YCuAl (space group C2/m) (on the lattice of YCuZn) was studied in DFT-r2SCAN, where its bulk resistivity at room temperature equals 32 uOhm cm. Within SevenNet-l3i5 (machine-learned potential), Ir4PtTi (space group F-43m) is found to have a volume per atom of 16 A^3/atom. Within DFT-PBEsol, Cr3V2 (space group I4/mmm) is found to have a volume per atom of 12 A^3/atom. IrRhPt10 (space group I4/mmm) was studied in SevenNet-0 (machine-learned potential), where its volume per atom equals 15 A^3/atom.